Simulation summary

| Formula | System | Theory | Remark | Result |
|---|---|---|---|---|
| elementary step CH$_3$CH$_2$CHC* + * → CH$_3$CHCHC* + H* on RuAl(100) with Al termination | - | rev-vdW-DF2 | - | d(C–H) at the transition state for the bond being cleaved 1.84 angstrom; absolute value of the transition-state imaginary frequency, frozen slab 381 cm^-1; q$_{Bader}$(ads) at the TS -1.94 e; zero-point energy correction to the forward activation energy -0.16 eV |
| reaction W(N(CH3)2)2* + O* → W(CH3NCH2)(N(CH3)2)* + OH* on W(110) | - | rev-vdW-DF2 | - | d(C–H) at the transition state for the bond being cleaved 1.57 angstrom; forming H-O bond distance at the TS 1.17 angstrom; absolute value of the transition-state imaginary frequency, frozen slab 1111 cm^-1; q$_{Bader}$(ads) at the TS -1.41 e; zero-point energy correction to the forward activation energy -0.17 eV |
| cyclo[CCCHCH(O)CHCH](ads) + O(ads) → cyclo[CCCCHCH(O)CH](ads) + OH(ads) on Mo(110) | - | rev-vdW-DF2 | - | d(C–H) at the transition state for the bond being cleaved 1.51 angstrom; forming H-O bond distance at the TS 1.17 angstrom; absolute value of the transition-state imaginary frequency, frozen slab 1159 cm^-1; q$_{Bader}$(ads) at the TS -3.15 e; zero-point energy correction to the forward activation energy -0.17 eV |
| the reaction Cu(dmap)2* → Cu(CH3N(CH3)CH2C(CH3)O)(dmap)* + H* on Al-terminated θ-CuAl2(001) precovered with 3.8 CH3 per nm² | 1.83 nm² cell, dmap: 1-dimethylamino-2-propoxide | rev-vdW-DF2 | the barrier may be too high, as the path starts above the reactants' lowest state; the surface itself rearranges; the layer rearranges into a higher form than its reference, and a lower one may exist; the search may have missed a lower arrangement of the layer | d(C–H) at the transition state for the bond being cleaved 1.95 angstrom; absolute value of the transition-state imaginary frequency, frozen slab 584 cm^-1; q$_{Bader}$(ads) at the TS -2.75 e; zero-point energy correction to the forward activation energy -0.22 eV |
| the reaction C2H5* → C2H4* + H* on Si-terminated PtSi(011) (axes b < a < c) | - | rev-vdW-DF2 | - | d(C–H) at the transition state for the bond being cleaved 1.97 angstrom; absolute value of the transition-state imaginary frequency, frozen slab 508 cm^-1; q$_{Bader}$(ads) at the TS -0.74 e; zero-point energy correction to the forward activation energy -0.18 eV |
| CH$_3$CH(CH$_3$)NC(CH$_3$)NC(CH$_2$)CH$_3$* → CH$_3$CH(CH$_3$)NC(CH$_3$)NC(CH)CH$_3$* + H* on Co/Si-terminated CoSi(100) | - | rev-vdW-DF2 | - | d(C–H) at the transition state for the bond being cleaved 1.90 angstrom; absolute value of the transition-state imaginary frequency, frozen slab 336 cm^-1; q$_{Bader}$(ads) at the TS -1.02 e; zero-point energy correction to the forward activation energy -0.15 eV |
| the reaction CH3CHCHN(CH2)CH2* → CH2CHCHN(CH2)CH2* + H* on Si-terminated NiSi2(111) | - | rev-vdW-DF2 | - | d(C–H) at the transition state for the bond being cleaved 1.65 angstrom; absolute value of the transition-state imaginary frequency, frozen slab 594 cm^-1; q$_{Bader}$(ads) at the TS -1.31 e; zero-point energy correction to the forward activation energy -0.17 eV |
| the reaction HCOOH* → COOH* + H* on Rh(111) precovered with 9.9 CO per nm² | 1.01 nm² cell | rev-vdW-DF2 | - | d(C–H) at the transition state for the bond being cleaved 1.27 angstrom; absolute value of the transition-state imaginary frequency, frozen slab 208 cm^-1; q$_{Bader}$(ads) at the TS -0.05 e; zero-point energy correction to the forward activation energy -0.15 eV |
| the reaction CH3C(CH2)C(CH2)CH2* → CH2C(CH2)C(CH2)CH2* + H* on Ru/Si-terminated CsCl-type RuSi(110) | - | rev-vdW-DF2 | - | d(C–H) at the transition state for the bond being cleaved 1.65 angstrom; absolute value of the transition-state imaginary frequency, frozen slab 488 cm^-1; q$_{Bader}$(ads) at the TS -0.84 e; zero-point energy correction to the forward activation energy -0.19 eV |
| the reaction dmbd* + O* → CH3C(CH)C(CH2)CH3* + OH* on Ru(0001) | dmbd: 2,3-dimethylbutadiene | rev-vdW-DF2 | - | d(C–H) at the transition state for the bond being cleaved 1.50 angstrom; forming H-O bond distance at the TS 1.28 angstrom; absolute value of the transition-state imaginary frequency, frozen slab 1534 cm^-1; q$_{Bader}$(ads) at the TS -1.25 e; zero-point energy correction to the forward activation energy -0.15 eV |
| elementary step cyclo[CH$_2$CH$_2$CHCHCH]* → c-C5H6* + H* on the aluminum-terminated Al$_3$Ti(110) surface | - | rev-vdW-DF2 | - | d(C–H) at the transition state for the bond being cleaved 1.71 angstrom; absolute value of the transition-state imaginary frequency, frozen slab 889 cm^-1; q$_{Bader}$(ads) at the TS -0.96 e; zero-point energy correction to the forward activation energy -0.19 eV |
| CH$_3$OH* → CH$_2$OH* + H* on the Si-terminated C54-TiSi$_2$(111) surface | - | rev-vdW-DF2 | - | d(C–H) at the transition state for the bond being cleaved 1.67 angstrom; absolute value of the transition-state imaginary frequency, frozen slab 656 cm^-1; q$_{Bader}$(ads) at the TS -0.69 e; zero-point energy correction to the forward activation energy -0.17 eV |
| the reaction CH2N* → HCN* + H* on Co(0001) | - | rev-vdW-DF2 | - | d(C–H) at the transition state for the bond being cleaved 1.55 angstrom; absolute value of the transition-state imaginary frequency, frozen slab 853 cm^-1; q$_{Bader}$(ads) at the TS -0.84 e; zero-point energy correction to the forward activation energy -0.17 eV |
| CH$_3$CHCHC* → CH$_2$CHCHC* + H* on Al/Ni-terminated NiAl(110) | - | rev-vdW-DF2 | - | d(C–H) at the transition state for the bond being cleaved 1.63 angstrom; absolute value of the transition-state imaginary frequency, frozen slab 731 cm^-1; q$_{Bader}$(ads) at the TS -1.52 e; zero-point energy correction to the forward activation energy -0.19 eV |
| the reaction C2H2* → CHC* + H* on Si-terminated IrSi(011) (axes b < a < c) | - | rev-vdW-DF2 | - | d(C–H) at the transition state for the bond being cleaved 1.62 angstrom; absolute value of the transition-state imaginary frequency, frozen slab 746 cm^-1; q$_{Bader}$(ads) at the TS -0.94 e; zero-point energy correction to the forward activation energy -0.17 eV |
| loss of one H atom from adsorbed CHCHCHCCHO to the Ir(111) surface, leaving CCHCHCCHO* and H* | - | rev-vdW-DF2 | - | d(C–H) at the transition state for the bond being cleaved 1.43 angstrom; absolute value of the transition-state imaginary frequency, frozen slab 662 cm^-1; q$_{Bader}$(ads) at the TS -0.60 e; zero-point energy correction to the forward activation energy -0.14 eV |
| the reaction CH3C(C)N* → CH2C(C)N* + H* on Al-terminated Al3Ta(110) | - | rev-vdW-DF2 | - | d(C–H) at the transition state for the bond being cleaved 1.80 angstrom; absolute value of the transition-state imaginary frequency, frozen slab 1051 cm^-1; q$_{Bader}$(ads) at the TS -3.75 e; zero-point energy correction to the forward activation energy -0.19 eV |
| elementary step N(CH$_3$)$_2$* + * → CH$_3$NCH$_2$* + H* on CoSi$_2$(111) with Si termination | - | rev-vdW-DF2 | - | d(C–H) at the transition state for the bond being cleaved 1.73 angstrom; absolute value of the transition-state imaginary frequency, frozen slab 601 cm^-1; q$_{Bader}$(ads) at the TS -0.75 e; zero-point energy correction to the forward activation energy -0.19 eV |
| CH$_2$CC* → CHCC* + H* on Ni/Si-terminated NiSi(111) | - | rev-vdW-DF2 | - | d(C–H) at the transition state for the bond being cleaved 1.84 angstrom; absolute value of the transition-state imaginary frequency, frozen slab 798 cm^-1; q$_{Bader}$(ads) at the TS -2.85 e; zero-point energy correction to the forward activation energy -0.15 eV |
| cleavage of hydrogen from surface-bound CHNH, with CNH and H both staying adsorbed, on tetragonal WSi$_2$(112) terminated by silicon | - | rev-vdW-DF2 | the surface itself rearranges; the barrier may be too low, as DFT didn't follow the whole path | d(C–H) at the transition state for the bond being cleaved 1.66 angstrom; absolute value of the transition-state imaginary frequency, frozen slab 750 cm^-1; q$_{Bader}$(ads) at the TS -1.83 e; zero-point energy correction to the forward activation energy -0.16 eV |
| CH$_3$N(CH)CH$_2$* → CH$_3$N(CH)CH* + H* on Al/Ir-terminated IrAl(110) | - | rev-vdW-DF2 | - | d(C–H) at the transition state for the bond being cleaved 1.52 angstrom; absolute value of the transition-state imaginary frequency, frozen slab 845 cm^-1; q$_{Bader}$(ads) at the TS -0.56 e; zero-point energy correction to the forward activation energy -0.14 eV |
| CHOH_ad → COH_ad + H_ad on δ-Ni$_2$Si (100) (Ni-terminated, axes b < a < c) | - | rev-vdW-DF2 | - | d(C–H) at the transition state for the bond being cleaved 1.64 angstrom; absolute value of the transition-state imaginary frequency, frozen slab 584 cm^-1; q$_{Bader}$(ads) at the TS -0.20 e; zero-point energy correction to the forward activation energy -0.14 eV |
| reaction NiCp2* + O* → Ni(cyclo[CCHCHCHCH])(Cp)* + OH* on Ni(111) | - | rev-vdW-DF2 | - | d(C–H) at the transition state for the bond being cleaved 1.48 angstrom; forming H-O bond distance at the TS 1.26 angstrom; absolute value of the transition-state imaginary frequency, frozen slab 1449 cm^-1; q$_{Bader}$(ads) at the TS -0.95 e; zero-point energy correction to the forward activation energy -0.18 eV |
| CH$_3$CHCH$_2$* ⟶ CH$_3$CHCH* + H* at the Al-terminated (110) facet of γ-phase TiAl | - | rev-vdW-DF2 | - | d(C–H) at the transition state for the bond being cleaved 1.55 angstrom; absolute value of the transition-state imaginary frequency, frozen slab 975 cm^-1; q$_{Bader}$(ads) at the TS -1.79 e; zero-point energy correction to the forward activation energy -0.22 eV |
| loss of one H atom from adsorbed CH$_2$CH to the Cu(111) surface, leaving C$_2$H$_2$* and H* | - | rev-vdW-DF2 | - | d(C–H) at the transition state for the bond being cleaved 1.56 angstrom; absolute value of the transition-state imaginary frequency, frozen slab 914 cm^-1; q$_{Bader}$(ads) at the TS -0.68 e; zero-point energy correction to the forward activation energy -0.16 eV |
| the reaction CH3CH(CH2)CH3* → CH3C(CH2)CH3* + H* on Al/Co-terminated CoAl(110) | - | rev-vdW-DF2 | - | d(C–H) at the transition state for the bond being cleaved 1.47 angstrom; absolute value of the transition-state imaginary frequency, frozen slab 714 cm^-1; q$_{Bader}$(ads) at the TS -0.60 e; zero-point energy correction to the forward activation energy -0.11 eV |
| the reaction Pt(CH3)2* + O* → Pt(CH2)(CH3)* + OH* on Pt(111) | - | rev-vdW-DF2 | - | d(C–H) at the transition state for the bond being cleaved 1.26 angstrom; forming H-O bond distance at the TS 1.50 angstrom; absolute value of the transition-state imaginary frequency, frozen slab 847 cm^-1; q$_{Bader}$(ads) at the TS -0.43 e; zero-point energy correction to the forward activation energy -0.16 eV |
| N(CH$_3$)$_2$* → CH$_3$NCH$_2$* + H* on the Si-terminated (10-11) surface of hexagonal MoSi$_2$ | - | rev-vdW-DF2 | - | d(C–H) at the transition state for the bond being cleaved 1.63 angstrom; absolute value of the transition-state imaginary frequency, frozen slab 578 cm^-1; q$_{Bader}$(ads) at the TS -0.77 e; zero-point energy correction to the forward activation energy -0.17 eV |
| elementary step CH$_3$CH$_2$CH$_3$* + * → CH$_3$CH$_2$CH$_2$* + H* on NbSi$_2$(10-12) with Si termination | - | rev-vdW-DF2 | - | d(C–H) at the transition state for the bond being cleaved 1.64 angstrom; absolute value of the transition-state imaginary frequency, frozen slab 771 cm^-1; q$_{Bader}$(ads) at the TS -0.49 e; zero-point energy correction to the forward activation energy -0.15 eV |